First-principles data

PET-OMAD-S (machine-learned potential) predicts that ordered Mo0.75W0.25Pt (Fmm2, no. 42) has an atomic volume of 15 Å³ per atom.
r2SCAN+D3(BJ) predicts that Zn10Cu2Mg (P-1, no. 2) has a density of states within about 0.4 eV of the Fermi energy of 0.297 states/eV per atom.